| compound | case | functional | remark | infrared intensity gained (per cell, as that of one line of the same height) [km/mol] |
|---|---|---|---|---|
| bare α-Al2O3(0001) | gain peak (mostly the rock of CH3 bonded to N; the higher in wavenumber of 2 such) in the infrared difference spectrum (after less before, reacting groups only, field normal to the surface, 20 cm-1 line width) of the step SiMe3(NMe2) → SiMe3* + NMe2*, 1.4 nm² cell | r2SCAN+rVV10 | not checked against measurements; the product may have lower forms | 27 |
| α-cristobalite SiO2(101) with 4.9 single silanols per nm² | gain peak (mostly the symmetric C-H stretch of CH3 bonded to C) in the infrared difference spectrum (after less before, reacting groups only, field normal to the surface, 20 cm-1 line width) of the step O-H* + Ru(EtCp)(dmpd) → O-Ru(EtCp)* + Hdmpd (dmpd = 2,4-dimethylpentadienyl), 1.6 nm² cell | r2SCAN+rVV10 | not checked against measurements; the product may have lower forms | 1.4 |
| clean Si(001)-2×1 | gain peak (mostly the Si-H stretch of SiH2 bonded to Cl and Si; the lower in wavenumber of 2 such) in the infrared difference spectrum (after less before, reacting groups only, field normal to the surface, 20 cm-1 line width) of the step SiH3Cl(g) → SiH2Cl* + H* (at the two atoms of one dimer (bare Si and bare Si)), 2.4 nm² cell | r2SCAN+rVV10 | not checked against measurements; this method's intensities are noisy on Si and Ge, and weak ones by twofold or more; the product may have lower forms | 1.3 |
| clean Si0.25Ge0.75(001)-2×1 | gain peak (mostly the antisymmetric Si-H stretch of SiH3 bonded to Si) in the infrared difference spectrum (after less before, reacting groups only, field normal to the surface, 20 cm-1 line width) of the step Si2H6(g) → Si2H5* + H* (at the two atoms of one dimer (bare Si and bare Si)), 2.5 nm² supercell | r2SCAN+rVV10 | not checked against measurements; this method's intensities are noisy on Si and Ge, and weak ones by twofold or more; the product may have lower forms | 35 |
| (10-10) face of AlN whose topmost Al atoms each carry one NH2 and whose topmost N atoms each carry one H | gain peak (mostly the rock of CH3 bonded to N) in the infrared difference spectrum (after less before, reacting groups only, field normal to the surface, 20 cm-1 line width) of the step N-H* + Hf(NEtMe)4 → N-Hf(NEtMe)3* + HNEtMe, 0.9 nm² supercell | r2SCAN+rVV10 | not checked against measurements; noisy force constants; the product may have lower forms | 4.0 |
| clean AlAs(110) | gain peak (mostly the As-H stretch of AsH bonded to Al and C) in the infrared difference spectrum (after less before, reacting groups only, field normal to the surface, 20 cm-1 line width) of the step AsH2C(CH3)3(g) → AsHC(CH3)3* + H* (at two bonded surface atoms (bare Al and bare As)), 1.4 nm² supercell | r2SCAN+rVV10 | not checked against measurements; the product may have lower forms | 2.3 |
| hydroxylated monoclinic HfO2(-111) with terminal and bridging OH densities of 2.3 and 2.3 nm⁻² respectively | gain peak (mostly the O-H stretch of OH bonded to Hf) in the infrared difference spectrum (after less before, reacting groups only, field normal to the surface, 20 cm-1 line width) of the step (O)2HfCl2* + H2O → (O)2HfCl(OH)* + HCl (earlier: HfCl4 binds at O-H and loses Cl as HCl, then the grafted group loses Cl as HCl to another O-H), 1.3 nm² supercell | r2SCAN+rVV10 | not checked against measurements; the product may have lower forms | 11 |
| hydroxylated MgO(111), with 13.1 bridging OH per nm² | gain peak (mostly the antisymmetric deformation of CH3 bonded to Si) in the infrared difference spectrum (after less before, reacting groups only, field normal to the surface, 20 cm-1 line width) of the step O-H* + SiMe3(NMe2) → O-SiMe3* + HNMe2, 0.9 nm² supercell | r2SCAN+rVV10 | not checked against measurements; the product may have lower forms | 6.4 |